DFT results

We ran BEEF-vdW on Ga substituting for Al in Ti3Cu4Al2 (P-3m1, No. 164) (1 in 8) (remark: doubtful: it includes the strain energy of another functional's geometry) and found that its substitution energy is 0.22 eV.
We ran DFT-HSE06 on Sb substituting for Sn (site 4 of 4) in Ag9Cu3Sn4 (Pm, No. 6) (1 in 8) (remark: doubtful: it includes the strain energy of another functional's geometry) and found that its substitution energy is 0.06 eV.
We ran DFT-r2SCAN on Nb substituting for Cr in V4CrMn3 (P4/mmm) (1 in 4) and found that its substitution energy is 0.84 eV.
When Pt substituting for Ir in Ti4IrAu (P4/mmm, No. 123) (1 in 4) is calculated with DFT-r2SCAN, the substitution energy is 0.19 eV.